{"compound": "amorphous InGaZnO4 of low density (5.24 g/cm³)", "system": "In atom (with a share of the trapped electrons; neighbours O at 2.16, 2.29, 2.30 and 2.50 Å; nearest metal In at 2.84 Å; 1.77 Å from the defect) at an O vacancy holding one H (charge -1; as H on metal; the missing O was bonded to 2 In and 1 Zn; nearest metals In at 1.5 Å, In at 1.8 Å, Zn at 2.1 Å, Ga at 3.3 Å and Zn at 3.5 Å)", "method": "HSE06 on r2SCAN geometries", "remark": "such values missed their lab check, which had only other elements; a learned potential made the glass; it may ionize in a larger cell; metals trap two of the electrons, and in HSE06 such forms are almost never as stable as charge +1", "¹¹⁵In NQCC (C_Q) [MHz]": -396, "electric field gradient asymmetry parameter": 0.69}
{"compound": "β-ZrF4 (100) facet", "system": "ligand transfer F* + TiCl4 → Cl* + TiFCl3, which hands Cl to a top Zr atom (originally bonded to 6 F; already with 2 Cl in place of as many F), 1.54 nm² supercell", "method": "r2SCAN+rVV10", "remark": "not checked against measurements", "adsorption energy E_ads prior to reaction, with negative values for exothermic adsorption [eV]": -0.85}
{"compound": "inward diffusion of F at the Co/Si-terminated CoSi2(110) surface", "system": "the most weakly bound atom of an adsorbed layer of 4.9 F atoms/nm² (4 per cell), with the others left on the surface, from its most stable site up to 2.15 Å deep to that 2.15 to 4.3 Å deep", "method": "rev-vdW-DF2", "remark": "not checked against measurements; metastable, as a structure with a displaced host atom lies over 1 eV lower", "overall electronic energy barrier (w/o ZPVE) [eV]": 0.47, "zero-point energy correction to the barrier [eV]": -0.04, "attempt frequency ν0 (T = 300 °C) [s⁻¹]": 1.1e+13}
{"compound": "Au_i in amorphous TaN", "system": "starting positions at the largest voids, after relaxation, mean over sites", "method": "PBEsol on r2SCAN geometries", "remark": "the same calculation in r2SCAN missed its lab check; a learned potential made the glass; an estimate, as the glass settled further at some sites; a lower path may be missing; single hops understate the barrier to diffusion", "solution energy at the saddle point of the lowest-barrier hop, relative to bulk Au [eV]": 3.79}
{"compound": "Al(111)/w-Al0.67Sc0.33N(0001)/Al(111) capacitor in short circuit", "system": "8 cation planes thick, ordered alloy with zigzag chains of the rarer cation, fcc Al strained to fit the film, abrupt single-domain model, polarized from bottom to top, with one N vacancy in the layer of cation plane 3 from the bottom, one per 55 Å², neutral cell", "method": "RPBE on r2SCAN+rVV10 geometries", "remark": "not checked against measurements; an electrode reconstructed", "uncorrected E_form per vacancy with μ set by N2 at 0 K [eV]": 3.69}
{"compound": "aqueous [Ag(C2H7NO)2]⁺", "system": "T-shaped, singlet, ligand bound by 1 alcohol OH and 2 amine N, protonated at alcohol O and coordinated alcohol O; ligand, in any protonation state: ethanolamine", "method": "B3LYP-D4/C-PCM with 12 explicit outer waters", "mean Ag–N_amine distance [Å]": 2.147, "mean Ag–OH(alcohol) bond length [Å]": 2.882, "nHB donated to outer-shell waters": 5, "nHB accepted from outer-shell waters": 3}
{"compound": "product complex of the gas-phase ligand exchange Ir(hfac)(CO)2 + AlCl3 → IrCl(CO)2 + Al(hfac)Cl2", "system": "singlet; hfac: hexafluoroacetylacetonate", "method": "PW6B95-D3(BJ)//ωB97X-D3(BJ)", "remark": "not checked against measurements", "enthalpy relative to the separated reactants at 298 K [kJ mol⁻¹]": -149.5}
{"compound": "HfO2/SiO2 on Si0.75Ge0.25(001) strained to Si", "system": "O atom (bonded to 2 Si at 1.61 to 1.63 Å with an angle of 159°; 2.3 Å from the defect's centre; 0.1 Å into the Si0.75Ge0.25 from the Si0.75Ge0.25/SiO2 interface at the channel's lower face) at a Si dangling bond (backed by two Ge and one O) with added S (charge 0; spin moment 1 μB; 0.8 Å into the amorphous SiO2 from the Si0.75Ge0.25/SiO2 interface at the channel's lower face) in a stack", "method": "HSE06 ΔSCF", "remark": "atoms' shifts narrowly missed their lab check; one small model of the interface; the alloy is an ordered stand-in; the mean of any spin-split line", "defect-induced shift in the O 1s binding energy of the same atom [eV]": -0.57}
{"compound": "argutite (GeO2)", "system": "Fe incorporated on the Ge sublattice, charge +1, spin 3/2, about D2h symmetry, nucleus: O with 3 Ge at 1.88 to 1.91 Å, 3.92 Å from the atom with the most spin, mean of 8 alike", "method": "HSE06", "isotropic part of the ¹⁷O hyperfine tensor [MHz]": -0.30, "uniaxial hyperfine constant b of the oxygen-17 nucleus (A∥ = a + 2b) [MHz]": -0.30, "¹⁷O nuclear quadrupole coupling e²Qq/h [MHz]": 8.02, "asymmetry parameter η": 0.11, "Voronoi atomic spin population ρ [electrons]": 0.002, "p-orbital spin population in the atom's PAW sphere [electrons]": 0.002}
{"compound": "w-AlN", "system": "C incorporated on the N sublattice, 1E20 defects/cm3 of charge +5, C shifted off its lattice site (interstitial-like, adjacent vacancy), phonon scattering by carriers not included", "method": "PBEsol (partly with r2SCAN force constants) + T-matrix and Boltzmann transport", "remark": "the same calculation in r2SCAN missed its lab check on dopants that give free carriers; the defect's scattering is probably a little low", "average inverse relaxation time for phonon-defect scattering at 2 THz (force-constant change ΔK only) [ns⁻¹]": 3.9, "average inverse relaxation time for phonon-defect scattering at 3 THz (force-constant change ΔK only) [ns⁻¹]": 25, "average inverse relaxation time for phonon-defect scattering at 4 THz (force-constant change ΔK only) [ns⁻¹]": 120, "average inverse relaxation time for phonon-defect scattering at 6 THz (force-constant change ΔK only) [ns⁻¹]": 410, "average inverse relaxation time for phonon-defect scattering at 8 THz (force-constant change ΔK only) [ns⁻¹]": 300, "average inverse relaxation time for phonon-defect scattering at 12 THz (force-constant change ΔK only) [ns⁻¹]": 240}
{"compound": "amorphous HfO2 with 6.7 OH per nm²", "system": "band of the Hf-O stretch of OH bonded to two Hf (one mode per cell) at the reacting site after the step O-H* + HfCl4 → O-HfCl3* + HCl, 1.2 nm² cell", "method": "r2SCAN+rVV10", "remark": "one small patch, and a learned potential made the glass; the product may have lower forms; less sure, as it couples to atoms that were held", "share of the assigned vibration in the band [%]": 76}
{"compound": "hydroxylated α-cristobalite SiO2(101) (single silanols, 4.9 OH/nm²)", "system": "Cl atom (in Cl3HMoO2; bonded to Mo) of the adsorbed product of the step O-MoCl4* + H2O2 → O-MoCl3(OOH)* + HCl (earlier: MoCl5 binds at O-H and loses Cl as HCl), adsorbed at an areal density of 0.61/nm²", "method": "r2SCAN ΔSCF on r2SCAN+rVV10 geometries", "remark": "not checked against measurements; the product may have lower forms", "Cl 2p3/2 BE shift (reference: Cl attached to H in HCl vapor) [eV]": -2.47, "initial-state component of the Cl 2p3/2 binding energy shift with respect to Cl bound to H in gaseous HCl [eV]": 0.02, "core-hole screening part of the Cl 2p3/2 CLS relative to Cl bonded to H in an isolated HCl molecule [eV]": -2.49}
{"compound": "pristine Al(111) after an uptake of 4.8 O atoms nm⁻²", "system": "recoil ejection of O from the surface, T = 0 K, cell area A = 0.83 nm², outward recoil ⊥ surface, O bound to 3 substrate Al atoms, height −0.01 Å relative to the topmost atom", "method": "RPBE on r2SCAN geometries", "remark": "the same calculation in r2SCAN missed its lab check on differences between elements' cohesive energies; may be of another electronic state than r2SCAN's", "neutral O removal energy at frozen geometry [eV]": 7.21}
{"compound": "porous organosilicate glass (SiCOH) with two methyl groups to three Si (modelled as Si27C18O45H54)", "system": "reaction Si-CH3 + CH3OH → Si-OCH3 + CH4 of one molecule with one Si-CH3 bond, at one 1.84 Å bond picked as typical, with the attacked Si bonded to 3 O and 1 C, and the leaving C to 3 H and 1 Si at angles of 111°, 111° and 111° to the bond", "method": "r2SCAN on r2SCAN+rVV10 geometries", "remark": "the same calculation in r2SCAN+rVV10 missed its lab check on reaction energies; the glass is a bond-switching model", "final-state energy relative to the free reactant molecule and pristine glass (by-product in the gas phase, negative if exoergic) [eV]": -1.17}
{"compound": "zinc-blende GaSb", "space_group": "F-43m", "system": "O incorporated on the Sb sublattice, μ_tot(q = +1) = 0 μB, μ_tot(q = 0) = 1 μB", "method": "r2SCAN", "remark": "one charge is never the lowest (negative U); this method missed its lab check", "(0/+1) thermodynamic transition level above the valence band edge [eV]": 0.28, "(0/+1) thermodynamic transition level below the conduction band edge [eV]": 0.14}
{"compound": "SiH(CH3)3* → SiH(CH3)2* + CH3* on Mo(110) with 7.1 CH3/nm² preadsorbed", "system": "supercell area of 1.12 nm²", "method": "harmonic transition-state theory on RPBE//rev-vdW-DF2", "remark": "the layer rearranges into a higher form than its reference, and a lower one may exist; only an estimate, as no saddle converged; may be too fast, as any rise to the separated fragments isn't counted", "log10 of the reactive uptake coefficient at 300 °C, excluding site blocking by the layer": -39.4}
{"compound": "SiF3-OH + H2O (H3PO4-assisted) in water, Si-O bond cleavage", "system": "microsolvated by 3 extra waters, 1 mol/L etchant, associative route", "method": "LC-ωPBE-D3(BJ)/SMD//B3LYP-D4", "remark": "this method missed its lab check", "Gibbs free energy barrier at 25 °C (largest rise from the reactants or any preceding minimum) [kJ mol⁻¹]": 40.8, "log10 of the per-bond transition state theory rate in s⁻¹ at 25 °C in 1 M etchant": 5.7}
{"compound": "amorphous In-Ga-Zn oxide (In:Ga:Zn = 1:2:1)", "system": "O atom (bonded to 1 Ga and 3 Zn; 3.01 Å from the defect) at interstitial H (charge -1; as a hydroxyl; nearest metals In at 2.5 Å, Zn at 2.6 Å, In at 2.7 Å, In at 2.7 Å and Zn at 2.8 Å)", "method": "HSE06 on r2SCAN geometries", "remark": "such values missed their lab check; a learned potential made the glass; it may ionize in a larger cell; metals trap two of the electrons, and in HSE06 such forms are almost never as stable as charge +1; includes a lasting rearrangement of the glass", "nuclear quadrupole coupling constant C_Q of ¹⁷O [MHz]": 2.15}
{"compound": "AlMe2(OiPr) adsorbed on bare TiN(111), ending in Ti", "system": "coverage 1.08 per nm², intact", "method": "vdW-DF2", "remark": "the same calculation in r2SCAN+rVV10 missed its lab check; the program warned about an electronic state; may include a change of the slab's magnetic state; counts from the monomer, though the vapour can be largely dimers; at best metastable, as a reacted form is lower in r2SCAN+rVV10", "adsorption energy E_ads (negative = exothermic) [eV]": -1.36}
{"compound": "hydroxylated monoclinic ZrO2(001) (7.5 nm⁻² bridging OH)", "system": "etch step *Zr + *OH + HF(g) + HF(g) → *Zr-F + HF(g) + H2O(g) (HF turning OH into H2O, with a second HF as the proton's relay), cell area 1.07 nm²", "method": "HSE06-D3(BJ)//r2SCAN+rVV10", "remark": "not checked against measurements; a better way to the gas may need less; no saddle was found; the barrier from the intact adsorbed state is unknown", "effective activation energy Ea,eff (largest rise from any state to any subsequent state, desorption included) [eV]": 1.83}
{"compound": "a-In2O3", "system": "O atom (bonded to 3 In; 3.45 Å from the defect) at an O vacancy (charge +2; the missing O was bonded to 4 In; nearest metals In at 2.1 Å, In at 2.1 Å, In at 2.6 Å, In at 3.0 Å and In at 3.5 Å)", "method": "LAK on r2SCAN geometries", "remark": "such values missed their lab check; a learned potential made the glass", "nuclear quadrupole coupling constant C_Q of ¹⁷O [MHz]": 5.08}
{"compound": "gaseous MnCp(CO)2(N2)⁺", "system": "doublet, cation of: dicarbonyl(cyclopentadienyl)(dinitrogen)manganese", "method": "ωB97X-D3(BJ)", "ZPE [eV]": 3.029}
{"compound": "gas-phase reaction InF3 + CH3SH → In(CH3S)F2 + HF", "method": "transition-state theory with Eckart tunneling on CCSD(T)//ωB97X-D3(BJ)", "remark": "the same calculation in ωB97M-V missed its lab check on rates; in ωB97M-V at 300 °C it's limited by collisions, so only an upper bound; overstated, as the saddle lies below the reactants; its basis overbinds saddles with such heavy atoms, so the barrier is probably too low", "log10 k_HPL at 100 °C (k in cm³/molecule/s)": -9.4, "log10 k_HPL at 200 °C (k in cm³/molecule/s)": -9.4, "log10 k_HPL at 300 °C (k in cm³/molecule/s)": -9.4, "log10 k_HPL at 400 °C (k in cm³/molecule/s)": -9.5}
{"compound": "TaN", "space_group": "P-62m", "system": "ε phase, shear on (01-10) toward [2-1-10] with the other five stress components relaxed", "method": "RPBE", "remark": "the same calculation in r2SCAN missed its lab check", "ideal shear strength (first maximum of the true stress) [GPa]": 31.5}